First-principles data

HfO2 (Pca21), interstitial O, charge +1, spin 1/2, about C1 symmetry, nucleus: O with 1 O at 1.32 Å and 2 Hf at 2.14 to 2.19 Å, part of the defect and with the most spin by r2SCAN on HSE06 geometries (remark: this charge is never the stable one; the electron may be partly the host's own; in a test radical the isotropic part was over 25% off the all-electron value) -> ¹⁷O A$_{iso}$ -60.8 MHz, oxygen-17 anisotropic hyperfine constant b, defined by A∥ = a + 2b -80.6 MHz
rutile TiO2 (P42/mnm), Fe on Ti's site, charge +2, spin 2, about Cs symmetry, nucleus: O with 1 Fe at 1.90 Å and 2 Ti at 2.21 to 2.23 Å, 1.9 Å from the atom with the most spin by r2SCAN on HSE06 geometries (remark: in a test radical the isotropic part was over 25% off the all-electron value) -> ¹⁷O A$_{iso}$ -22.2 MHz, oxygen-17 anisotropic hyperfine constant b, defined by A∥ = a + 2b -26.2 MHz
monoclinic gallium oxide, W$_{\mathrm{Ga}}$, charge +2, spin 1/2, on the Ga site with 6 O at a mean 2.00 Å, about Cs symmetry, nucleus: O with 3 Ga at 1.91 to 2.12 Å and 1 W at 2.07 Å, 2.07 Å from the atom with the most spin, mean of 2 alike by DD-PBE0 on HSE06 geometries -> ¹⁷O A$_{iso}$ -0.47 MHz, oxygen-17 anisotropic hyperfine constant b, defined by A∥ = a + 2b -3.82 MHz, ¹⁷O nuclear quadrupole coupling e²Qq/h -2.19 MHz, Voronoi atomic spin population ρ 0.037 electrons
corundum (alumina), As$_{\mathrm{Al}}$, charge +1, spin 1/2, about C3 symmetry, nucleus: O with 3 Al at 1.89 to 2.02 Å and 1 As at 2.00 Å, 2.0 Å from the atom with the most spin, mean of 3 alike by HSE06 (remark: this charge is never the stable one) -> ¹⁷O A$_{iso}$ -44.5 MHz, oxygen-17 anisotropic hyperfine constant b, defined by A∥ = a + 2b -14.2 MHz, Voronoi atomic spin population ρ 0.080 electrons, site-projected net spin of s character (PAW sphere) 0.005 electrons, atomic p spin population ρ$_{p}$ (PAW sphere) 0.066 electrons
α-quartz silica (P3$_{2}$21, trigonal), Ge$_{\mathrm{Si}}$-H$_{\mathrm{i}}$ complex, charge 0, spin 1/2, about C1 symmetry, nucleus: O with 2 Si at 1.61 to 1.62 Å, 3.25 Å from the atom with the most spin by HSE06 (remark: this charge is never the stable one) -> ¹⁷O A$_{iso}$ -6.90 MHz, oxygen-17 anisotropic hyperfine constant b, defined by A∥ = a + 2b -1.37 MHz, ¹⁷O nuclear quadrupole coupling e²Qq/h -5.39 MHz, EFG asymmetry parameter η 0.22, Voronoi atomic spin population ρ 0.016 electrons, site-projected net spin of s character (PAW sphere) 0.001 electrons
C-type yttrium oxide, V$_{\mathrm{O}}$, charge +1, spin 1/2, about C1 symmetry, nucleus: O with 4 Y at 2.24 to 2.34 Å, 2.31 Å from the atom with the most spin by r2SCAN on HSE06 geometries (remark: in a test radical the isotropic part was over 25% off the all-electron value) -> ¹⁷O A$_{iso}$ -8.39 MHz, oxygen-17 anisotropic hyperfine constant b, defined by A∥ = a + 2b -2.03 MHz
cubic indium oxide, S$_{\mathrm{O}}$, charge +3, spin 1/2, about C1 symmetry, nucleus: O with 4 In at 2.20 to 2.26 Å, 2.78 Å from the atom with the most spin by HSE06 (remark: this charge is never the stable one) -> ¹⁷O A$_{iso}$ -19.9 MHz, oxygen-17 anisotropic hyperfine constant b, defined by A∥ = a + 2b -21.5 MHz, ¹⁷O nuclear quadrupole coupling e²Qq/h -2.00 MHz, EFG asymmetry parameter η 0.17, Voronoi atomic spin population ρ 0.129 electrons, site-projected net spin of s character (PAW sphere) 0.003 electrons
InGaZnO4 (P2/m), interstitial F, Ga and Zn ordered in rows, charge 0, spin 1/2, about Cs symmetry, nucleus: O with 2 Ga at 1.81 to 2.00 Å, with the most spin by r2SCAN on HSE06 geometries (remark: in a test radical the isotropic part was over 25% off the all-electron value) -> ¹⁷O A$_{iso}$ -66.2 MHz, oxygen-17 anisotropic hyperfine constant b, defined by A∥ = a + 2b -86.6 MHz